Relaxed structures from a DFT study of interstitial N at the Si core of the basal 90° Shockley partial in SiC (P63mc)

They can include metastable forms and reference structures, such as a clean host or a free molecule. Learned potentials proposed many of the starting structures, and made any amorphous part.

The defect in the dipole's cell (C448NSi448, charge -3), relaxed in r2SCAN:
897
Lattice="19.5304 -20.1947 -1.4829 17.7455 20.1947 1.5496 0 0 12.3107" pbc="T T T"
C 7.012 -2.976 -0.081
Si 5.332 -2.246 -0.089
C 19.103 -17.968 0.003
Si 20.904 -17.349 -0.007
C 20.983 -15.452 0.008
C 15.687 -15.424 0.016
Si 17.463 -14.805 0.015
Si 22.779 -14.835 0.007
C 17.498 -12.908 0.024
C 22.813 -12.924 0.025
Si 15.736 -12.278 0.027
Si 21.042 -12.29 0.026
Si 26.387 -12.319 0.044
C 10.429 -10.416 0.026
C 15.736 -10.396 0.038
C 21.052 -10.392 0.04
Si 13.963 -9.779 0.038
Si 19.273 -9.761 0.042
Si 24.62 -9.751 0.047
C 8.649 -7.951 0.005
Si 10.42 -7.353 0.036
Si 6.936 -4.845 -0.03
C 33.738 -2.812 0.031
Si 31.969 -2.146 0.032
C 26.4 -10.399 0.051
C 13.942 -7.9 0.05
C 19.251 -7.864 0.054
C 24.617 -7.835 0.057
C 29.974 -7.828 0.06
Si 15.697 -7.258 0.056
Si 21.024 -7.232 0.057
Si 26.401 -7.18 0.061
C 10.413 -5.506 0.057
C 15.645 -5.375 0.073
C 20.97 -5.34 0.067
C 26.388 -5.262 0.072
C 31.814 -5.318 0.051
Si 12.139 -4.816 0.076
Si 17.392 -4.728 0.073
Si 22.742 -4.694 0.068
Si 28.197 -4.593 0.064
C 12.086 -2.935 0.117
C 17.277 -2.837 0.085
C 22.627 -2.801 0.075
C 28.196 -2.657 0.065
Si 10.323 -2.399 0.143
Si 15.482 -2.217 0.101
Si 20.801 -2.19 0.076
Si 26.276 -2.131 0.146
C 15.26 -0.334 0.122
C 20.588 -0.306 0.075
Si 18.779 0.322 0.085
Si 24.175 0.383 0.09
Si 13.43 0.276 0.174
C 9.915 -0.571 0.423
C 26.071 -0.279 0.36
C 8.303 -0.55 1.11
Si 7.891 -2.378 1.444
C 2.926 -0.316 1.443
Si 4.758 0.295 1.39
C 4.939 2.185 1.449
Si 6.784 2.757 1.446
Si 18.24 -17.334 1.543
C 23.657 -15.472 1.542
Si 20.109 -14.815 1.549
Si 7.768 -7.346 1.538
C 7.781 -5.493 1.523
C 4.436 -2.875 1.462
Si 2.713 -2.208 1.471
C 29.606 -0.194 1.505
Si 36.684 0.335 1.548
Si 31.405 0.385 1.541
C 6.82 4.673 1.496
Si 10.429 10.436 1.546
C 15.8 12.309 1.54
C 21.101 12.284 1.538
Si 17.585 12.933 1.536
Si 22.873 12.891 1.537
Si 12.242 12.975 1.541
C 17.645 14.824 1.522
C 22.91 14.765 1.518
Si 14.099 15.487 1.526
Si 19.436 15.455 1.514
C 19.554 17.35 1.49
Si 17.811 17.999 1.499
C 18.326 -15.441 1.551
Si 14.83 -14.78 1.557
C 14.856 -12.894 1.564
C 20.149 -12.914 1.562
C 25.487 -12.947 1.576
Si 13.09 -12.275 1.565
Si 18.382 -12.286 1.565
Si 23.712 -12.301 1.569
C 13.088 -10.406 1.573
C 18.388 -10.395 1.578
C 23.725 -10.393 1.582
Si 11.313 -9.806 1.568
Si 16.614 -9.766 1.58
Si 21.942 -9.759 1.582
Si 27.291 -9.751 1.593
C 11.303 -7.944 1.575
C 16.588 -7.876 1.593
C 21.926 -7.856 1.594
C 27.298 -7.824 1.599
Si 13.054 -7.296 1.59
Si 18.352 -7.243 1.595
Si 23.705 -7.217 1.597
Si 29.082 -7.176 1.602
C 13.02 -5.425 1.611
C 18.295 -5.356 1.608
C 23.66 -5.325 1.606
C 29.098 -5.251 1.604
Si 9.543 -4.911 1.597
Si 14.752 -4.751 1.616
Si 20.055 -4.715 1.607
Si 25.441 -4.667 1.621
Si 30.926 -4.661 1.591
C 14.654 -2.86 1.639
C 19.934 -2.823 1.612
C 25.339 -2.79 1.646
C 31.002 -2.761 1.581
Si 18.127 -2.202 1.621
Si 23.497 -2.166 1.616
Si 34.669 -2.183 1.566
Si 29.206 -2.061 1.578
C 17.921 -0.318 1.623
C 23.262 -0.283 1.599
C 34.883 -0.291 1.558
Si 16.109 0.308 1.649
Si 21.443 0.334 1.601
C 10.514 2.083 1.64
C 15.942 2.202 1.623
C 21.26 2.227 1.595
C 31.58 2.277 1.556
C 26.44 2.361 1.605
Si 12.304 2.763 1.631
Si 17.704 2.836 1.606
Si 23.002 2.871 1.589
Si 33.356 2.879 1.558
Si 28.172 3.004 1.568
C 12.24 4.669 1.591
C 17.617 4.726 1.587
C 22.927 4.758 1.575
C 28.18 4.861 1.563
Si 8.627 5.276 1.556
Si 14.021 5.327 1.588
Si 19.382 5.363 1.58
Si 24.675 5.416 1.564
Si 29.948 5.445 1.568
C 8.635 7.216 1.551
C 13.992 7.238 1.569
C 19.34 7.258 1.566
C 24.646 7.293 1.563
C 29.954 7.319 1.573
Si 12.202 7.861 1.564
Si 17.559 7.879 1.566
Si 22.873 7.891 1.563
Si 28.18 7.919 1.572
C 12.207 9.776 1.552
C 17.551 9.771 1.554
C 22.858 9.765 1.556
Si 15.776 10.407 1.552
Si 21.091 10.397 1.552
Si 26.398 10.381 1.563
C 9.559 -3.083 1.655
Si 12.869 -2.258 1.664
C 12.587 -0.379 1.739
Si 10.708 0.183 1.873
Si 26.619 0.522 1.965
Si 7.484 0.214 2.755
C 5.609 -0.359 2.903
Si 6.936 -4.845 3.048
C 7.012 -2.976 2.997
Si 5.332 -2.246 2.989
Si 2.069 0.324 2.992
Si 28.78 0.538 3.043
C 7.689 2.106 2.977
C 2.24 2.213 3.01
Si 4.054 2.825 2.995
Si 5.929 5.327 3.037
Si 22.072 15.426 3.05
C 16.895 17.363 3.043
C 19.101 -17.969 3.078
Si 20.903 -17.35 3.069
C 20.982 -15.452 3.084
C 15.687 -15.425 3.094
Si 17.462 -14.806 3.092
Si 22.778 -14.835 3.084
C 17.498 -12.909 3.102
C 22.813 -12.924 3.103
Si 15.736 -12.279 3.104
Si 21.041 -12.291 3.104
Si 26.387 -12.32 3.122
C 10.429 -10.416 3.103
C 15.736 -10.397 3.115
C 21.051 -10.393 3.118
C 26.4 -10.4 3.129
Si 13.963 -9.779 3.115
Si 19.273 -9.762 3.119
Si 24.619 -9.753 3.125
C 8.649 -7.951 3.082
C 13.942 -7.9 3.127
C 19.249 -7.865 3.132
C 24.615 -7.837 3.135
C 29.975 -7.83 3.141
Si 10.421 -7.353 3.113
Si 15.697 -7.258 3.133
Si 21.022 -7.233 3.134
Si 26.401 -7.185 3.141
C 10.413 -5.506 3.134
C 20.965 -5.342 3.144
C 31.814 -5.319 3.131
Si 17.393 -4.727 3.15
Si 22.736 -4.697 3.145
Si 28.176 -4.574 3.137
C 22.613 -2.803 3.149
C 33.734 -2.811 3.109
C 28.159 -2.598 3.131
Si 31.962 -2.147 3.114
C 20.57 -0.303 3.137
C 32.223 -0.262 3.087
Si 34.024 0.35 3.091
C 18.606 2.215 3.145
C 34.2 2.239 3.096
C 23.855 2.257 3.138
C 29.008 2.394 3.102
Si 9.541 2.687 3.135
Si 20.359 2.849 3.133
Si 30.761 2.937 3.103
Si 25.563 2.966 3.133
C 9.531 4.624 3.111
C 14.939 4.709 3.131
C 20.278 4.738 3.119
C 25.544 4.83 3.111
C 30.811 4.815 3.105
Si 11.319 5.291 3.122
Si 16.71 5.352 3.123
Si 22.034 5.38 3.112
Si 27.303 5.456 3.106
C 11.311 7.218 3.104
C 16.672 7.252 3.107
C 21.997 7.268 3.103
C 27.295 7.322 3.108
Si 9.528 7.859 3.091
Si 14.884 7.87 3.106
Si 20.221 7.883 3.103
Si 25.521 7.908 3.103
C 9.538 9.785 3.085
C 14.883 9.771 3.093
C 20.208 9.768 3.093
C 25.512 9.771 3.1
Si 13.104 10.416 3.09
Si 18.439 10.404 3.09
Si 23.739 10.386 3.093
C 13.127 12.327 3.082
C 18.458 12.3 3.077
C 23.741 12.259 3.08
Si 14.919 12.946 3.078
Si 20.235 12.921 3.073
C 14.976 14.84 3.067
C 20.29 14.808 3.056
Si 16.778 15.467 3.059
C 15.645 -5.375 3.151
C 26.383 -5.271 3.152
Si 12.14 -4.816 3.154
C 12.087 -2.935 3.195
C 17.279 -2.835 3.162
Si 10.323 -2.399 3.221
Si 15.483 -2.217 3.178
Si 20.792 -2.187 3.15
Si 26.193 -2.085 3.185
C 15.262 -0.333 3.198
Si 18.769 0.322 3.153
Si 23.994 0.358 3.194
C 13.25 2.168 3.18
Si 15.019 2.816 3.159
C 25.718 -0.26 3.315
Si 13.431 0.276 3.251
C 9.916 -0.571 3.501
C 8.303 -0.55 4.187
C 4.436 -2.875 4.539
Si 7.891 -2.378 4.521
Si 2.713 -2.208 4.548
C 2.926 -0.316 4.52
Si 4.758 0.295 4.468
C 4.938 2.185 4.527
Si 6.785 2.757 4.524
Si 18.244 -17.333 4.619
C 23.657 -15.472 4.619
C 18.329 -15.441 4.628
Si 14.83 -14.78 4.634
Si 20.11 -14.815 4.626
C 14.856 -12.894 4.642
C 20.15 -12.914 4.639
Si 13.091 -12.273 4.641
Si 18.383 -12.285 4.642
Si 23.711 -12.301 4.647
C 13.088 -10.405 4.65
Si 11.313 -9.805 4.645
Si 7.768 -7.346 4.615
C 7.781 -5.492 4.6
Si 34.666 -2.182 4.643
C 34.873 -0.29 4.629
C 29.602 -0.183 4.613
Si 36.679 0.335 4.622
Si 31.386 0.383 4.628
C 31.584 2.274 4.637
Si 33.356 2.878 4.637
Si 28.155 2.998 4.646
C 6.82 4.673 4.574
C 28.175 4.861 4.643
Si 8.628 5.276 4.634
Si 24.663 5.43 4.648
Si 29.944 5.442 4.646
C 8.635 7.215 4.629
C 13.993 7.237 4.647
C 19.34 7.258 4.644
C 24.641 7.303 4.642
Si 12.203 7.86 4.642
Si 17.559 7.879 4.644
Si 22.869 7.895 4.641
Si 28.179 7.918 4.648
C 12.207 9.776 4.63
C 17.551 9.771 4.632
C 22.856 9.768 4.633
Si 10.429 10.435 4.625
Si 15.776 10.407 4.63
Si 21.089 10.399 4.629
Si 26.398 10.381 4.639
C 15.8 12.309 4.618
C 21.101 12.285 4.615
Si 17.585 12.934 4.614
Si 22.873 12.891 4.615
Si 12.242 12.975 4.62
C 17.645 14.825 4.6
C 22.91 14.765 4.596
Si 14.098 15.487 4.605
Si 19.436 15.455 4.591
C 19.553 17.35 4.567
Si 17.81 17.999 4.577
C 18.004 19.892 4.565
C 25.487 -12.947 4.654
C 18.388 -10.394 4.656
C 23.724 -10.392 4.66
Si 16.614 -9.764 4.656
Si 21.942 -9.758 4.66
Si 27.292 -9.751 4.672
C 11.302 -7.944 4.653
C 16.588 -7.874 4.67
C 21.926 -7.855 4.672
C 27.298 -7.824 4.678
Si 13.054 -7.296 4.667
Si 18.352 -7.242 4.673
Si 23.705 -7.214 4.674
Si 29.079 -7.168 4.677
C 13.02 -5.424 4.689
C 18.295 -5.355 4.686
C 23.658 -5.319 4.683
C 29.09 -5.234 4.676
Si 9.543 -4.911 4.675
Si 14.753 -4.75 4.694
Si 20.054 -4.713 4.685
Si 25.439 -4.657 4.691
Si 30.921 -4.654 4.667
C 9.559 -3.083 4.733
C 14.656 -2.859 4.717
C 19.932 -2.82 4.692
C 25.326 -2.773 4.707
C 30.992 -2.758 4.656
Si 12.87 -2.257 4.742
Si 18.126 -2.2 4.7
Si 23.465 -2.157 4.695
Si 29.193 -2.03 4.657
C 17.92 -0.315 4.702
C 23.126 -0.287 4.698
Si 16.109 0.309 4.726
Si 21.373 0.335 4.692
C 10.515 2.083 4.718
C 15.94 2.202 4.7
C 21.235 2.231 4.678
C 26.412 2.385 4.666
Si 12.305 2.763 4.708
Si 17.701 2.836 4.684
Si 22.976 2.878 4.67
C 12.24 4.669 4.669
C 17.617 4.726 4.664
C 22.916 4.765 4.655
Si 14.021 5.326 4.666
Si 19.381 5.364 4.657
C 29.952 7.317 4.651
C 12.589 -0.378 4.817
Si 26.574 0.503 4.798
Si 10.709 0.183 4.95
Si 7.484 0.214 5.833
C 5.609 -0.359 5.981
Si 20.905 -17.349 6.147
Si 6.936 -4.845 6.125
C 7.012 -2.976 6.074
Si 5.332 -2.246 6.066
Si 2.069 0.325 6.067
C 7.689 2.106 6.055
C 2.239 2.213 6.087
Si 4.054 2.825 6.073
Si 5.929 5.327 6.115
C 14.976 14.841 6.144
C 20.29 14.808 6.134
Si 22.072 15.426 6.127
Si 16.778 15.468 6.137
C 16.893 17.364 6.121
C 19.103 -17.968 6.156
C 20.983 -15.451 6.162
C 15.693 -15.42 6.17
Si 17.466 -14.803 6.169
Si 22.779 -14.834 6.162
C 17.5 -12.906 6.179
C 22.813 -12.924 6.181
Si 15.738 -12.274 6.18
Si 21.042 -12.29 6.181
Si 26.387 -12.319 6.2
C 10.429 -10.413 6.181
C 15.737 -10.394 6.192
C 21.051 -10.392 6.196
C 26.399 -10.398 6.207
Si 13.964 -9.777 6.191
Si 19.273 -9.761 6.197
Si 24.619 -9.75 6.202
C 8.648 -7.95 6.16
C 13.942 -7.899 6.205
C 19.25 -7.864 6.21
C 24.616 -7.833 6.212
C 29.973 -7.825 6.216
Si 10.421 -7.353 6.191
Si 15.697 -7.257 6.211
Si 21.022 -7.232 6.212
Si 26.401 -7.178 6.217
C 10.413 -5.506 6.212
C 15.646 -5.374 6.229
C 20.965 -5.341 6.223
C 26.382 -5.261 6.224
C 31.812 -5.316 6.206
Si 12.14 -4.816 6.231
Si 17.394 -4.726 6.229
Si 22.735 -4.695 6.225
Si 28.175 -4.56 6.214
C 17.281 -2.833 6.242
C 22.608 -2.804 6.235
C 33.733 -2.811 6.186
C 28.158 -2.582 6.208
Si 20.785 -2.184 6.234
Si 26.188 -2.062 6.23
Si 31.961 -2.145 6.188
C 20.542 -0.303 6.238
C 32.229 -0.261 6.167
C 25.673 -0.244 6.222
Si 18.755 0.322 6.244
Si 23.959 0.365 6.225
Si 34.027 0.351 6.169
Si 28.715 0.526 6.171
C 18.599 2.216 6.227
C 34.207 2.24 6.172
C 23.844 2.264 6.207
C 28.998 2.388 6.175
Si 9.541 2.687 6.213
Si 15.02 2.816 6.238
Si 20.349 2.853 6.215
Si 30.755 2.931 6.177
Si 25.556 2.971 6.191
C 9.531 4.624 6.188
C 14.939 4.709 6.209
C 20.273 4.74 6.199
C 25.538 4.839 6.187
C 30.81 4.813 6.183
Si 11.319 5.291 6.199
Si 16.711 5.351 6.202
Si 22.028 5.384 6.192
Si 27.299 5.464 6.181
C 11.311 7.217 6.182
C 16.673 7.252 6.185
C 21.994 7.271 6.182
C 27.293 7.329 6.185
Si 9.528 7.859 6.169
Si 14.884 7.87 6.184
Si 20.219 7.884 6.181
Si 25.519 7.915 6.18
C 9.537 9.785 6.163
C 14.883 9.771 6.171
C 20.207 9.769 6.17
C 25.511 9.776 6.178
Si 13.104 10.416 6.168
Si 18.438 10.405 6.168
Si 23.738 10.389 6.171
C 13.128 12.327 6.16
C 18.458 12.3 6.155
C 23.74 12.261 6.158
Si 14.919 12.946 6.155
Si 20.235 12.922 6.151
C 12.087 -2.935 6.272
Si 10.323 -2.399 6.298
Si 15.484 -2.216 6.257
C 15.265 -0.332 6.279
Si 13.433 0.276 6.33
C 13.25 2.168 6.258
C 9.916 -0.571 6.578
C 8.303 -0.55 7.265
Si 4.758 0.295 7.545
C 4.436 -2.875 7.617
Si 7.891 -2.378 7.599
Si 2.713 -2.208 7.626
C 2.925 -0.316 7.597
Si 26.597 0.507 7.612
C 4.938 2.185 7.604
Si 6.784 2.757 7.601
C 19.553 17.35 7.644
C 18.002 19.892 7.639
Si 18.246 -17.331 7.699
C 23.657 -15.472 7.697
C 18.33 -15.439 7.707
Si 14.843 -14.766 7.71
Si 20.111 -14.814 7.704
C 14.862 -12.884 7.718
C 20.151 -12.913 7.718
C 25.487 -12.947 7.732
Si 13.094 -12.269 7.718
Si 18.384 -12.284 7.72
Si 23.712 -12.3 7.724
C 13.089 -10.402 7.728
C 18.388 -10.393 7.734
C 23.725 -10.391 7.738
Si 11.313 -9.804 7.723
Si 16.614 -9.764 7.735
Si 21.943 -9.756 7.737
Si 27.291 -9.747 7.749
C 11.302 -7.943 7.731
C 16.589 -7.874 7.748
C 21.928 -7.852 7.749
Si 7.768 -7.346 7.693
Si 13.054 -7.296 7.745
C 7.781 -5.492 7.678
Si 30.922 -4.652 7.743
C 30.996 -2.754 7.733
Si 34.669 -2.182 7.72
Si 29.201 -2.023 7.741
C 34.882 -0.29 7.705
C 29.634 -0.173 7.707
Si 36.683 0.336 7.698
Si 31.416 0.389 7.711
C 31.6 2.281 7.711
C 26.425 2.391 7.717
Si 22.976 2.881 7.742
Si 33.367 2.882 7.712
Si 28.169 3.019 7.706
C 6.82 4.673 7.652
C 12.24 4.669 7.747
C 17.617 4.727 7.745
C 22.916 4.768 7.732
C 28.177 4.875 7.719
Si 8.627 5.276 7.711
Si 14.021 5.327 7.744
Si 19.381 5.364 7.738
Si 24.659 5.444 7.719
Si 29.949 5.451 7.721
C 8.635 7.215 7.707
C 13.992 7.238 7.725
C 19.34 7.259 7.723
C 24.639 7.313 7.719
C 29.954 7.324 7.728
Si 12.202 7.861 7.719
Si 17.559 7.879 7.722
Si 22.867 7.899 7.72
Si 28.18 7.923 7.724
C 12.207 9.777 7.708
C 17.551 9.771 7.71
C 22.855 9.771 7.711
Si 10.428 10.438 7.702
Si 15.776 10.407 7.707
Si 21.089 10.4 7.707
Si 26.397 10.382 7.718
C 15.801 12.309 7.696
C 21.1 12.286 7.693
Si 17.585 12.934 7.691
Si 22.873 12.891 7.693
Si 12.241 12.977 7.697
C 17.645 14.825 7.677
C 22.91 14.765 7.673
Si 14.097 15.488 7.682
Si 19.436 15.456 7.669
Si 17.81 17.999 7.654
C 27.297 -7.818 7.755
Si 18.353 -7.242 7.751
Si 23.707 -7.21 7.752
Si 29.079 -7.165 7.753
C 13.02 -5.424 7.767
C 18.296 -5.355 7.765
C 23.663 -5.314 7.762
C 29.091 -5.23 7.751
Si 9.543 -4.911 7.752
Si 14.753 -4.75 7.771
Si 20.055 -4.712 7.766
Si 25.443 -4.645 7.763
C 9.559 -3.083 7.81
C 14.655 -2.859 7.795
C 19.935 -2.82 7.778
C 25.338 -2.757 7.774
Si 12.87 -2.257 7.82
Si 18.127 -2.2 7.783
Si 23.476 -2.151 7.771
C 17.92 -0.315 7.794
C 23.154 -0.28 7.774
Si 16.109 0.309 7.811
Si 21.388 0.337 7.774
C 10.515 2.083 7.796
C 15.941 2.202 7.782
C 21.237 2.232 7.755
Si 12.305 2.763 7.787
Si 17.701 2.836 7.767
C 12.589 -0.378 7.895
Si 10.709 0.183 8.028
Si 7.483 0.214 8.91
Si 5.332 -2.246 9.144
C 5.608 -0.359 9.058
Si 2.069 0.325 9.146
C 7.689 2.106 9.132
C 19.104 -17.967 9.236
Si 20.905 -17.349 9.226
C 20.983 -15.451 9.24
C 15.694 -15.418 9.249
Si 17.467 -14.802 9.249
Si 22.779 -14.834 9.24
C 8.648 -7.95 9.238
Si 6.936 -4.845 9.203
C 7.012 -2.975 9.152
C 32.26 -0.26 9.246
C 25.776 -0.237 9.182
Si 34.045 0.351 9.247
Si 28.902 0.604 9.244
C 2.24 2.213 9.165
C 29.058 2.456 9.237
Si 4.054 2.825 9.15
Si 25.557 3.007 9.229
Si 30.798 2.972 9.246
Si 5.929 5.327 9.193
Si 9.528 7.86 9.246
C 9.537 9.786 9.24
C 14.883 9.771 9.248
C 20.208 9.768 9.248
Si 13.104 10.416 9.245
Si 18.439 10.405 9.246
Si 23.738 10.389 9.249
C 13.128 12.328 9.236
C 18.458 12.3 9.232
C 23.74 12.261 9.236
Si 14.92 12.946 9.232
Si 20.235 12.922 9.229
C 14.976 14.841 9.221
C 20.29 14.808 9.211
Si 22.072 15.427 9.205
Si 16.778 15.467 9.214
C 16.895 17.363 9.198
C 17.5 -12.906 9.258
C 22.813 -12.923 9.258
Si 15.739 -12.274 9.26
Si 21.042 -12.289 9.259
Si 26.387 -12.319 9.277
C 10.429 -10.413 9.26
C 15.737 -10.394 9.272
C 21.052 -10.391 9.274
C 26.399 -10.397 9.284
Si 13.963 -9.778 9.27
Si 19.273 -9.76 9.275
Si 24.62 -9.749 9.28
C 13.942 -7.899 9.283
C 19.252 -7.863 9.288
C 24.617 -7.83 9.29
C 29.974 -7.827 9.291
Si 10.421 -7.353 9.269
Si 15.697 -7.257 9.289
Si 21.025 -7.23 9.29
Si 26.401 -7.173 9.295
C 10.413 -5.506 9.29
C 15.645 -5.375 9.307
C 20.971 -5.338 9.301
C 26.386 -5.25 9.301
C 31.814 -5.316 9.282
Si 12.14 -4.816 9.309
Si 17.393 -4.727 9.307
Si 22.743 -4.689 9.305
Si 28.182 -4.563 9.292
C 12.086 -2.935 9.35
C 17.278 -2.836 9.321
C 22.627 -2.795 9.32
C 33.738 -2.812 9.264
C 28.171 -2.585 9.286
Si 15.483 -2.217 9.335
Si 20.8 -2.185 9.317
Si 26.225 -2.063 9.296
Si 31.969 -2.143 9.266
C 20.58 -0.301 9.33
Si 18.774 0.322 9.33
Si 24.031 0.374 9.278
C 13.25 2.169 9.336
C 18.608 2.216 9.308
C 34.211 2.242 9.252
C 23.862 2.27 9.274
Si 9.54 2.687 9.291
Si 15.019 2.816 9.317
Si 20.36 2.851 9.297
C 9.531 4.624 9.266
C 14.939 4.71 9.287
C 20.278 4.739 9.28
C 30.829 4.841 9.259
C 25.54 4.86 9.25
Si 11.318 5.291 9.277
Si 16.71 5.352 9.281
Si 22.034 5.382 9.273
Si 27.302 5.474 9.255
C 11.31 7.218 9.259
C 16.672 7.252 9.263
C 21.997 7.27 9.262
C 27.296 7.335 9.263
Si 14.884 7.871 9.261
Si 20.221 7.884 9.26
Si 25.52 7.913 9.261
C 25.511 9.775 9.257
Si 10.323 -2.399 9.376
C 15.261 -0.333 9.358
Si 13.431 0.276 9.409
C 9.916 -0.571 9.656
C 8.303 -0.55 10.343
Si 26.852 0.673 10.293
Si 4.757 0.295 10.623
C 4.436 -2.875 10.695
Si 7.891 -2.378 10.677
Si 2.713 -2.208 10.704
C 2.925 -0.316 10.675
C 4.938 2.185 10.682
C 26.444 2.425 10.728
Si 6.784 2.757 10.679
C 6.82 4.673 10.729
Si 19.436 15.455 10.747
C 19.554 17.35 10.722
Si 17.81 17.999 10.731
C 18.004 19.892 10.718
Si 18.246 -17.332 10.777
C 23.657 -15.472 10.775
C 18.329 -15.44 10.785
Si 14.833 -14.778 10.789
Si 20.111 -14.815 10.783
C 14.856 -12.893 10.796
C 20.15 -12.913 10.795
C 25.487 -12.947 10.809
Si 13.092 -12.271 10.798
Si 18.384 -12.284 10.799
Si 23.712 -12.3 10.802
C 13.088 -10.403 10.807
C 18.389 -10.393 10.812
C 23.725 -10.391 10.815
Si 11.313 -9.805 10.802
Si 16.614 -9.764 10.813
Si 21.944 -9.755 10.815
Si 27.291 -9.748 10.826
C 11.302 -7.944 10.809
C 16.589 -7.875 10.826
C 21.931 -7.849 10.827
C 27.298 -7.821 10.831
Si 7.768 -7.346 10.771
Si 13.054 -7.296 10.823
Si 18.353 -7.242 10.829
Si 23.712 -7.206 10.83
Si 29.082 -7.171 10.829
C 7.781 -5.492 10.756
C 13.02 -5.425 10.844
C 18.296 -5.356 10.842
C 23.674 -5.305 10.84
C 29.098 -5.244 10.826
Si 9.543 -4.911 10.83
Si 14.752 -4.751 10.849
Si 20.056 -4.714 10.842
Si 30.926 -4.657 10.821
Si 25.458 -4.631 10.847
C 31.002 -2.759 10.809
Si 34.671 -2.182 10.798
Si 29.206 -2.034 10.82
C 34.887 -0.29 10.788
C 29.692 -0.175 10.771
Si 36.687 0.336 10.779
Si 31.452 0.395 10.782
C 21.261 2.23 10.836
C 31.6 2.288 10.791
Si 17.704 2.836 10.844
Si 23.002 2.873 10.823
Si 33.37 2.887 10.793
Si 28.19 3.047 10.773
C 12.24 4.67 10.824
C 17.618 4.727 10.822
C 22.928 4.76 10.812
C 28.188 4.89 10.796
Si 8.627 5.276 10.789
Si 14.02 5.327 10.821
Si 19.382 5.364 10.815
Si 24.674 5.424 10.806
Si 29.958 5.46 10.797
C 8.635 7.216 10.784
C 13.992 7.238 10.802
C 19.34 7.258 10.801
C 24.646 7.299 10.803
C 29.957 7.329 10.806
Si 12.202 7.861 10.797
Si 17.559 7.879 10.8
Si 22.872 7.893 10.799
Si 28.181 7.923 10.804
C 12.207 9.777 10.785
C 17.551 9.771 10.787
C 22.858 9.766 10.79
Si 10.429 10.437 10.778
Si 15.776 10.407 10.785
Si 21.09 10.398 10.785
Si 26.398 10.382 10.796
C 15.801 12.309 10.773
C 21.101 12.284 10.771
Si 17.585 12.933 10.769
Si 22.873 12.891 10.771
Si 12.242 12.977 10.773
C 17.645 14.824 10.755
C 22.91 14.765 10.751
Si 14.099 15.488 10.759
C 9.559 -3.083 10.888
C 14.653 -2.86 10.873
C 19.935 -2.823 10.851
C 25.381 -2.715 10.871
Si 12.869 -2.258 10.897
Si 18.128 -2.202 10.859
Si 23.513 -2.149 10.856
C 17.922 -0.318 10.867
C 23.283 -0.269 10.867
Si 16.11 0.308 10.887
Si 21.453 0.339 10.861
C 10.514 2.083 10.873
C 15.943 2.202 10.858
Si 12.304 2.763 10.864
C 12.586 -0.379 10.972
Si 10.708 0.183 11.106
N 27.246 0.024 11.811
Si 7.483 0.214 11.988
C 5.608 -0.359 12.136
Si 2.07 0.325 12.224
C 7.689 2.106 12.21
C 2.24 2.213 12.243
Si 4.054 2.825 12.229
C 32.258 -0.261 12.328
Si 34.045 0.35 12.33
Si 28.866 0.514 12.262
C 34.209 2.241 12.332
C 28.995 2.378 12.321
Si 25.61 2.92 12.334
Si 30.76 2.94 12.328
C 9.53 4.624 12.344
C 25.565 4.804 12.338
C 30.81 4.817 12.336
Si 5.929 5.327 12.27
Si 22.036 5.378 12.348
Si 27.308 5.464 12.339
C 11.31 7.218 12.337
C 16.672 7.252 12.341
C 21.997 7.266 12.338
C 27.296 7.327 12.342
Si 9.528 7.86 12.324
Si 14.884 7.871 12.339
Si 20.222 7.883 12.337
Si 25.523 7.912 12.339
C 9.537 9.786 12.317
C 14.882 9.771 12.326
C 20.209 9.767 12.326
C 25.512 9.773 12.335
Si 13.104 10.416 12.322
Si 18.439 10.404 12.324
Si 23.74 10.387 12.327
C 13.127 12.328 12.314
C 18.459 12.299 12.31
C 23.741 12.26 12.313
Si 14.919 12.946 12.31
Si 20.236 12.921 12.307
C 14.977 14.84 12.299
C 20.29 14.808 12.289
Si 22.072 15.426 12.283
Si 16.779 15.467 12.292
C 16.896 17.362 12.276
C 13.25 2.168 12.413
C 18.612 2.215 12.381
C 23.892 2.26 12.361
Si 9.54 2.687 12.368
Si 15.019 2.816 12.393
Si 20.365 2.849 12.37
C 14.938 4.709 12.364
C 20.28 4.737 12.355
Si 11.318 5.291 12.355
Si 16.71 5.352 12.357
C 18.005 19.892 13.798
